Relaxed structures from a DFT study of the gas-phase reaction Hf(CH3)2Cp2 + Si(OH)3(Si(OH)3) → Hf(Si(OH)3)(CH3)2Cp + Si(OH)3(cyclo[CHCHCHCHCH]); second reactant: a molecular model of an oxygen vacancy, surface modeled: silica

They can include metastable forms and fragments. Learned potentials proposed many of the starting structures.

A free molecule (7 C, 14 H, 1 Hf, 3 O and 1 Si atoms, singlet), relaxed in ωB97X-D3(BJ):
26
pbc="F F F"
Hf 0.263 0.585 -0.037
C 1.772 1.072 -1.59
H 2.292 0.18 -1.983
H 1.221 1.53 -2.437
H 2.546 1.798 -1.282
C -0.824 2.466 0.413
H -1.775 2.254 0.937
H -1.087 2.936 -0.556
H -0.281 3.221 1.007
C 0.09 -0.092 2.357
H -0.742 0.306 2.939
C 0.083 -1.299 1.609
H -0.747 -2 1.533
C 1.351 -1.429 0.984
H 1.636 -2.232 0.304
C 2.137 -0.307 1.335
H 3.156 -0.108 1.004
C 1.352 0.527 2.181
H 1.665 1.476 2.616
O -2.782 -1.485 -0.158
H -3.658 -1.48 -0.56
Si -1.539 -1.105 -1.2
O -2.403 -0.645 -2.56
H -1.883 -0.463 -3.348
O -0.673 -2.482 -1.572
H -1.172 -3.224 -1.933

The reactants' complex (12 C, 22 H, 1 Hf, 6 O and 2 Si atoms, singlet), relaxed in ωB97X-D3(BJ):
43
pbc="F F F"
Hf -1.153 1.217 0.3
C -2.111 -0.686 1.094
H -3.155 -0.378 0.875
H -2.074 -0.87 2.181
H -2.003 -1.654 0.576
C -2.977 2.526 0.589
H -2.833 3.563 0.234
H -3.855 2.125 0.053
H -3.247 2.591 1.657
C -1.888 1.714 -2.058
H -2.69 2.434 -2.21
C -2.041 0.32 -1.881
H -2.985 -0.225 -1.865
C -0.751 -0.248 -1.71
H -0.539 -1.304 -1.551
C 0.2 0.797 -1.765
H 1.278 0.684 -1.659
C -0.506 2.016 -1.966
H -0.062 3.008 -2.059
C 0.253 0.908 2.377
H 0.211 -0.041 2.909
C 1.126 1.211 1.302
H 1.863 0.538 0.866
C 0.871 2.551 0.901
H 1.386 3.088 0.105
C -0.17 3.061 1.71
H -0.615 4.052 1.637
C -0.559 2.04 2.617
H -1.355 2.113 3.357
O 0.07 -3.553 -0.761
H 0.319 -3.752 -1.671
Si 1.306 -3.061 0.213
O 0.639 -2.167 1.404
H -0.181 -1.686 1.209
O 2.132 -4.305 0.914
H 1.687 -4.814 1.601
Si 2.982 -2.117 -1.093
O 2.416 -2.371 -2.618
H 2.882 -1.97 -3.359
O 3.297 -0.502 -0.954
H 4.079 -0.287 -0.434
O 4.414 -2.86 -0.765
H 4.335 -3.703 -0.302

A free molecule (7 C, 14 H, 1 Hf, 3 O and 1 Si atoms, singlet), relaxed in ωB97X-D3(BJ):
26
pbc="F F F"
Hf 0.22 0.298 -0.141
C 1.833 0.394 -1.698
H 2.256 -0.59 -1.973
H 1.394 0.824 -2.619
H 2.679 1.043 -1.409
C -0.169 2.489 -0.027
H -0.914 2.778 0.734
H -0.543 2.846 -1.006
H 0.76 3.05 0.184
C 1.527 0.462 1.969
H 2.072 1.389 2.151
C 0.193 0.192 2.361
H -0.47 0.879 2.888
C -0.146 -1.11 1.908
H -1.104 -1.612 2.044
C 0.984 -1.642 1.236
H 1.038 -2.62 0.756
C 2.02 -0.673 1.272
H 3.012 -0.777 0.834
O -2.842 -2.051 -0.138
H -3.648 -2.36 -0.567
Si -2.212 -0.648 -0.759
O -3.348 -0.266 -1.915
H -3.304 0.63 -2.263
O -0.747 -1.112 -1.599
H -0.54 -1.815 -2.226
